Calculations on AgSbO3 in Pmma (gap: HSE06, wavelength: 589, thickness: 500) with r2SCAN yield a theoretical Kane energy E<sub>P</sub> of the lowest direct interband transition of 0.00 eV.